Formula; Symmetry; Case; Method; Remark; Result
substrate-free 1L 2H-MoSe2 with one Cl adatom; -; -; HSE06; such values missed their lab check; "transition level above valence band (+1/0) 0.20 eV; transition level below conduction band (+1/0) 1.78 eV; transition level relative to the vacuum level (+1/0) -5.53 eV; transition level above valence band (0/-1) 0.95 eV; transition level below conduction band (0/-1) 1.03 eV; transition level relative to the vacuum level (0/-1) -4.78 eV"
nickel palladium germanide (NiPdGe); P4/nmm; after r2SCAN structural relaxation; r2SCAN; -; "ballistic conductance per area (across the (001) plane) 0.249 ×10¹⁵ S/m²; ballistic conductance per area (across the (100) plane) 0.294 ×10¹⁵ S/m²; ballistic conductance per area (across the (110) plane) 0.288 ×10¹⁵ S/m²; ballistic conductance per area (across the (101) plane) 0.286 ×10¹⁵ S/m²; ballistic conductance per area (across the (111) plane) 0.277 ×10¹⁵ S/m²"
Si DB with three O nearest neighbours near the Si(001)/SiO2 interface (model #3); -; 3.6 Å into the amorphous SiO2 from interface 2, total charge 0, reaction: Si-H + H′2 → Si-H′ + HH′; r2SCAN + transition-state theory with a kT/h prefactor; "one path at one site in one model; the same calculation in HSE06 missed its lab check"; "log10 of the zero-point-corrected forward rate per second (at 125 °C) -16.5; log10 of the zero-point-corrected forward rate per second (at 400 °C) -4.3; log10 of the zero-point-corrected reverse rate per second (at 125 °C) -21.1; log10 of the zero-point-corrected reverse rate per second (at 400 °C) -7.0"
low-density amorphous InGaZnO4 (5.24 g/cm³); -; "O atom (bonded to 1 In, 2 Ga and 1 Zn; 2.98 Å from the defect) at an O vacancy (charge +2; the missing O was bonded to 1 In and 2 Zn; nearest metals Zn at 2.2 Å, In at 2.4 Å, Zn at 3.0 Å, Ga at 3.1 Å and Ga at 3.2 Å)"; LAK on r2SCAN geometries; "such values missed their lab check; a learned potential made the glass"; quadrupole coupling C_Q of ¹⁷O -2.25 MHz
Pca2₁ ZrO2 with 12.5% Ti on the cation sites; -; (111) film, -2% biaxial strain, Zr28Ti4O64 SQS cell, single domain, axis 1 = long axis, axis 3 ∥ P (fluorite reference); r2SCAN+rVV10; not checked against measurements; "elastic constant C11 394 GPa; elastic constant C22 387 GPa; elastic constant C33 361 GPa; elastic constant C23 122 GPa; elastic constant C13 111 GPa; elastic constant C12 158 GPa"
gas-phase reaction BMe3 + HF → BMe2F + CH4; -; -; transition-state theory on ωB97M(2)//PBE0-D3(BJ); "not checked against measurements; the barrier from the reactants' complex may be much higher"; "log10 of the rate per molecule in s⁻¹ under 100 Pa of the co-reactant (200 °C) -6.3; log10 of the rate per molecule in s⁻¹ under 100 Pa of the co-reactant (300 °C) -4.7; log10 of the rate per molecule in s⁻¹ under 100 Pa of the co-reactant (400 °C) -3.6"
Si-terminated CoSi2(111) with an adlayer of SiF; -; in-plane cell area 1.12 nm²; r2SCAN+rVV10//rev-vdW-DF2; not checked against measurements; mean formation energy per adsorbate (11.7 per nm², against HF(g), SiH4(g) and H2(g)) -1.48 eV
Si0.5Ge0.5(100)-(2×1) with the dangling bond of every dimer atom saturated by one Cl; -; "surface Cl atom (bonded to Ge; 0.1 Å below the surface's top heavy atom; one of 4 alike)"; r2SCAN on r2SCAN+rVV10 geometries; one random arrangement of the alloy; "Bader charge of Cl (ground state) -0.52 e; Bader charge of Cl (with the core hole, counting its charge) 0.10 e"
GaMe3 adsorbed on chlorinated monoclinic HfO2(-111), with 2.3 terminal Cl and 6.9 bridging Cl per nm²; -; non-dissociative adsorption, θ = 0.76 nm⁻²; r2SCAN+rVV10; -; "shortest bond from adsorbate Ga to surface Cl 2.81 Å; largest change in Ga-C bond length on adsorption 0.014 Å"
hydrogen-passivated Si(100)-2×1 surface with a single H on every dimer atom; -; "O atom (in C5H3F6O2; bonded to H and C; donating an H bond to O) of reacted hexafluoroacetylacetone (enol) (turned into C5H3F6O2 (with H from the slab, on Si)), adsorption density 0.85 nm⁻²"; HSE06 ΔSCF on r2SCAN+rVV10 geometries; "its lab check passed, but had no case like this; other products may be lower"; core-level O 1s binding energy (from the vacuum level of the adsorbate-free surface, calibrated to one measured line) 538.09 eV
Ti-Rh compound Ti2Rh; I4/mmm; -; r2SCAN; not checked against measurements; "Fermi surface area summed over both spins 20.4 Å⁻²; mean Fermi velocity 4.89 ×10⁵ m/s; density of states at the Fermi level 0.397 states/(eV atom)"
two-atom system of uncharged P and Br in free space; -; phosphorus projectile, bromine target at rest, energies in the laboratory system, classical scattering by the repulsive branch of the lowest state identified; scalar-relativistic r2SCAN; not checked against measurements; "nuclear stopping cross section (at 139 eV) 210 eV Å²; nuclear stopping cross section (at 416 eV) 359 eV Å²; nuclear stopping cross section (at 1388 eV) 586 eV Å²; nuclear stopping cross section (at 4163 eV) 822 eV Å²"
amorphous In-Ga-Zn oxide (In:Ga:Zn = 2:1:3); -; O atom (bonded to 2 Ga and 1 Zn at 1.82 to 2.02 Å), defect-free, quenched sample 1; r2SCAN; "such values missed their lab check; a learned potential made the glass"; "quadrupole coupling C_Q of ¹⁷O 4.77 MHz; field-gradient asymmetry η 0.41"
reaction Ru(cymene)(chd)* → Ru(cyclo[C(CH(CH3)2)CHCHC(CH2)CHCH])(chd)* + H* on Ru(0001); -; chd: 1,3-cyclohexadiene, cymene: p-cymene; rev-vdW-DF2; this method missed its lab check; "activation barrier from the adsorbed reactant 0.35 eV; energy of the transition state relative to the gas-phase reactant -1.49 eV"
wz-Ga0.75Sc0.25N with a cation-site Al concentration of 8.33%; -; no applied stress, one SQS realization with cell contents Ga32Sc12Al4N48, uniformly poled (one domain); r2SCAN+rVV10; this method missed its lab check; "piezoelectric constant d33 9.4 pm/V; piezoelectric constant d31 -3.8 pm/V; piezoelectric constant d15 -3.3 pm/V; piezoelectric constant d33,f of a clamped film (along c) 6.00 pm/V"
bare monoclinic WO3(001); -; ordered monolayer of the thiol C4H10S (R-SH → RS* + H*, R = butyl, H* on a surface anion), 1.84 molecules per nm², 1 per cell; r2SCAN+rVV10 on rev-vdW-DF2 geometries; "this kind of calculation missed its lab check; such changes were mostly too negative; protons moved, so the layer isn't quite the equation's product"; change in work function on coating (the step in the vacuum level, with no band bending) -1.35 eV
one Ru-for-Si substitution 5.6 Å deep in ZrSi2(021) with Si termination; -; axes c < a < b, Ru relaxes off the site; r2SCAN+rVV10 on rescaled rev-vdW-DF2 geometries; the same calculation in rev-vdW-DF2 missed its lab check on pure metals; substitution energy (Ru taken from solid Ru, Si returned to solid Si) 1.66 eV
H3PO4-induced splitting of Si(OH)2F-OSi(OH)3 (SiO2 model cluster) at its Si–O bond under aqueous conditions; -; 3 additional explicit water molecules, 1 M etchant, associative mechanism; ωB97M-V/C-PCM//B3LYP-D4; this method missed its lab check; "Gibbs energy of the reactant complex relative to the separated reactants (25 °C) 17.9 kJ/mol; Gibbs energy of the first transition state relative to the separated reactants (Si-O forms, 25 °C) 28.3 kJ/mol; Gibbs energy of the first intermediate relative to the separated reactants (adduct, 25 °C) 29.6 kJ/mol; Gibbs energy of the second transition state relative to the separated reactants (H transfer, 25 °C) 51.2 kJ/mol; Gibbs energy of the second intermediate relative to the separated reactants (adduct, 25 °C) 40.8 kJ/mol; Gibbs energy of the third transition state relative to the separated reactants (Si-O breaks, 25 °C) 45.2 kJ/mol"
non-crystalline Ga2O3; -; "Ga atom (neighbours O at 1.85, 1.88, 1.92 and 2.22 Å; nearest metal Ga at 3.00 Å; 1.54 Å from the defect) with the most spin in its sphere at an O vacancy (charge +1; the missing O was bonded to 3 Ga; nearest metals Ga at 1.5 Å, Ga at 1.8 Å, Ga at 2.3 Å, Ga at 3.2 Å and Ga at 3.3 Å)"; HSE06 on r2SCAN geometries; "a learned potential made the glass; this form is never the stable one in HSE06"; "net s spin on the atom (in its PAW sphere) 0.061 electrons; net p spin on the atom (in its PAW sphere) 0.073 electrons; net d spin on the atom (in its PAW sphere) 0.016 electrons"
O vacancy with added F near the amorphous Al2O3/amorphous InGaZnO4 interface; -; a-InGaZnO4 side of interface 2, d = 2.5 Å; HISS; "one site in one model; a nearby site is lower; a lower state of another sort isn't counted; not checked against measurements"; binding energy (positive if bound) relative to a free F atom (charge +1 before and after) 6.17 eV
hydrolysis of the Si–Cl bond of SiCl3-Cl in water; -; microsolvated by 3 additional waters, in pure water, associative channel, not the lowest located; ωB97M-V/C-PCM//B3LYP-D4; this method missed its lab check; Gibbs energy barrier at 25 °C (largest rise from the reactants or any minimum reached first) 50.0 kJ/mol
amorphous Si3N4, surface groups: 4.3 NH2/nm² + 4.3 NH/nm²; -; "HfCl4 adsorbed on a full inhibitor layer of trichloro(propyl)silane (bound by Si(nPr)Cl3 + H* → SiC3H7Cl2* + HCl; 2.6 per nm²), less one molecule per cell,, A = 1.16 nm² per cell"; transition-state theory on ωB97M-V//r2SCAN+rVV10; "not checked against measurements; one patch of a glass that a learned potential made; the slab has a lower form; with estimated vibrations"; "log10 of the rate constant of molecular desorption in s⁻¹ (150 °C) 11.4; log10 of the rate constant of molecular desorption in s⁻¹ (250 °C) 12.8"
Ir single atom on freestanding graphene with a one-hexagon pore whose 6 edge atoms are singly passivated by F; -; -; rev-vdW-DF2 on r2SCAN+rVV10 geometries; "the same calculation in r2SCAN+rVV10 missed its lab check; the highest hop lies on one face, not in the crossing"; "energy relative to the free atom (at the transition state for passing through) -0.70 eV; energy relative to an adatom on the pristine sheet (at the transition state for passing through) 0.81 eV"
hydroxylated (111) surface of bixbyite-type In2O3, bearing 3.4 bridging OH groups per square nanometre; -; reaction O-H* + InMe3 → O-InMe2* + CH4 (first ligand exchange), A = 1.78 nm² per surface cell; r2SCAN+rVV10; -; length of the new In-O bond in the product 2.27 Å